PBEsol ΔSCF on r²SCAN+rVV10 geometries gives a surface In atom (bonded to 5 O; 0.9 Å below the surface's top heavy atom; one of 12 alike) of adsorbate-free In2O3(111) in the bixbyite structure an In 3d5/2 CLS relative to the substrate component of 0.20 eV.
r²SCAN-D4//ωB97X-D3(BJ) gives the gas-phase dissociative electron attachment e⁻ + In(MeCp)Me2 → InMe2⁻ + MeCp (remark: not checked against measurements) a thermodynamic threshold (T = 0 K) of 1.16 eV.
r2SCAN meta-GGA predicts that an O atom (neighbours Ga at 1.87 Å (which has 4 O), Zn at 1.95 Å (4 O), Zn at 2.03 Å (5 O), Zn at 2.20 Å (5 O); 3.74 Å from the defect) at an O vacancy (charge +2; the missing O was bonded to 1 In, 1 Ga and 1 Zn; nearest metals Ga at 1.9 Å, In at 2.1 Å, Zn at 2.3 Å, Zn at 3.2 Å and Zn at 3.3 Å) in amorphous In-Ga-Zn oxide (In:Ga:Zn = 1:1:4) (remark: such values missed their lab check; a learned potential made the glass; includes a lasting rearrangement of the glass) has a ¹⁷O quadrupole coupling constant (C_Q) of 0.97 MHz and a quadrupolar asymmetry of 0.75.
scalar-relativistic MP2 predicts that an isolated pair of neutral Cl and Sc atoms (lowest electronic state found, head-on collision, by centre-of-mass energy) (remark: not checked against measurements) has a distance of closest approach at 1000 eV of 0.4622 Å and a distance of closest approach at 3000 eV of 0.3012 Å.
r²SCAN+rVV10 with HSE06 band edges gives an iron-on-tin substitution in alpha-SnO [No. 129] (μ_i = μ_i(pure element) for every species) (remark: an unsure finite-size correction; not checked against measurements) a defect formation energy E^f for a mid-gap Fermi level of 0.74 eV and a most stable charge state with the Fermi level at midgap of 0.00 e.
r²SCAN with HSE06 band edges + a hydrogenic model with r²SCAN's band mass gives gold in an interstitial position in 3C-SiC [No. 216] (remark: a lower state may be missing; spin-orbit coupling matters here, and is left out; less sure for a partly filled d or f shell) a (0/+) donor level above the valence band of 2.19 eV and a (0/+) donor level below the conduction band of 0.04 eV.
HSE06 hybrid DFT gives Pca21-phase Hf0.5Zr0.5O2 with W on 6.25% and vacancies on 3.12% of the cation sites, the vacancies compensating the dopant charge (zero external stress, one Zr15Hf14W2O64 SQS supercell, one domain, index 1 for the long axis and 3 for the polar axis, pointing along P relative to fluorite) (remark: not checked against measurements) a piezoelectric strain coefficient d33 of -3.0 pm/V, a piezoelectric strain coefficient d31 of -11.9 pm/V, a piezoelectric strain coefficient d32 of -3.2 pm/V, a piezoelectric strain coefficient d15 of -7.2 pm/V, a piezoelectric strain coefficient d24 of 3.5 pm/V and a thin-film piezoelectric coefficient d33,f along c, substrate-clamped of -5.95 pm/V.
ωB97M-V/SMD//B3LYP-D4 with no outer waters gives the conversion of [Si(OH)4] to [Si(C4H4O5)(OH)2(H2O)] in water with uptake of C4H6O5 and release of H2O (ligand, in any protonation state: L-malate) (remark: not checked against measurements, and ωB97M-V/SMD's mean absolute error on binding constants is 8.1 log units) a log K value for the reaction at 25 °C of -4.3 and a standard reaction Gibbs energy at 25 °C of 24.3 kJ mol⁻¹.
optB88-vdW//r²SCAN+rVV10 gives an inhibitor layer of aniline (bound by aniline → C6H6N* + ½ H2) on bare Mo(110) slab (surface cell area 1.54 nm²) (remark: r2SCAN+rVV10 missed its lab check on layers' densities and losses) an areal density at saturation (limit: no sites left, or further molecules bound more than 2.0 eV less strongly than the first) of 2.6 molecules per nm².
r²SCAN+rVV10 predicts that one Ru atom adsorbed on suspended graphene with an SW(55-77) defect (remark: not checked against measurements; assumes that the spin changes freely) has a permeation barrier across the sheet, referenced to the landing site of 2.94 eV.
r2SCAN meta-GGA gives a Zn atom (bonded to 4 O; 3.96 Å from the defect) at interstitial H (charge -1; as H on metal; nearest metals Ga at 1.6 Å, Zn at 1.8 Å, Ga at 3.0 Å, Ga at 3.3 Å and Zn at 3.4 Å) in amorphous In-Ga-Zn oxide (In:Ga:Zn = 1:3:2) (remark: such values missed their lab check; a learned potential made the glass; usually not the lowest form at this charge) a QCC C_Q for Zn-67 of 51.4 MHz and a quadrupolar asymmetry of 0.34.
transition-state theory on optB88-vdW//r²SCAN+rVV10 predicts that the reaction RuCp2 → C10H9Ru* + H* (by C-H scission, on the surface's metal atoms; RuCp2 = bis(cyclopentadienyl)ruthenium) at a full inhibitor layer of butylphosphonic acid (bound by BuPO3H2 → PC4H10O3* + ½ H2; 5.6 per nm²) on clean (100) surface of TiN (cell footprint 1.78 nm², gas pressure set to 10 Pa) (remark: not checked against measurements; a surface atom is drawn up, over an unknown barrier; from a constrained structure, not a true saddle; its electronic state is in doubt; with estimated vibrations) has a common logarithm of the forward reaction rate coefficient (per second, from the adsorbed state) at 250 °C of -90.7.